Simulation summary

Formula, Space group, Case, Functional, Remark, Result, observed
Y5Ge6(010) slab, Cmmm, -, r²SCAN, -, surface energy γ 0.79 J/m2, -
NF3·HF, Cm, ISPIN = 1, r2SCAN+rVV10, -, mean atomic volume 11.9 Å3/atom, -
Ag2HgGeTe4, I-4, -, r2SCAN+rVV10, -, density ρ 6.55 g/cm3; E_compound − E_competing phases 7 meV per atom; E_coh 2.73 eV per atom, -
Cs4Fe3AuAl3H18, R3, -, r2SCAN+rVV10, -, mean atomic volume 13.5 Å3/atom, -
La4Nd2O9, C2/m, -, HSE, 4f levels left out, computed band gap 4.89 eV, -
WMoTe4, P-6m2, "temperature: 900, bands: hse06, carriers: electrons, doping: 19", "AMSET without the carriers' screening of phonons (r2SCAN's bands fitted to HSE06's, with spin-orbit coupling)", -, "μe (AMSET, 900 K) 61 cm² V⁻¹ s⁻¹; electron drift mobility along the second-best axis at T = 900 K from AMSET 76 cm² V⁻¹ s⁻¹; fraction of electron scattering due to polar phonons in the pure crystal at 900 K 70 %; polar optical phonon scattering rate of electrons in the pure crystal at 900 K 23.5 per ps; AMSET-calculated mobility at 900 K for an electron concentration of 10¹⁹ cm⁻³ 37 cm² V⁻¹ s⁻¹; electrical conductivity at an electron concentration of 10¹⁹ cm⁻³ and 900 K (AMSET) 59 S/cm", -
LiYMgMoN4, Pc, -, r²SCAN, -, formation energy per atom -1.11 eV per atom, -
KGaSb3As, Pnma, -, r2SCAN+rVV10, -, formation energy per atom -0.35 eV per atom, -
RbTcN2, Cmce, spin-orbit: if heavy, isotropic Eliashberg theory in r2SCAN, -, r2SCAN superconducting transition temperature from isotropic Eliashberg theory including any spin-orbit correction 0.0 K, -
AgTe4, R-3m, -, rev-vdW-DF2, -, density ρ 7.13 g/cm3; E_compound − E_competing phases 13 meV per atom; DOS at EF 0.53 per eV per atom, -
Zn2Ge3Te5, R3m, -, HSE, -, computed band gap 1.28 eV, -
Cu2Te, P-3m1, -, r2SCAN+rVV10, -, density ρ 7.54 g/cm3; E_compound − E_competing phases 30 meV per atom; E_coh 3.62 eV per atom; DOS at EF 0.14 per eV per atom, "Cu2Te (hexagonal, P6/mmm): density = 7.27 g/cm³; Cu2Te (phase not stated): cohesive energy = 3.18 eV per atom (heats of formation)"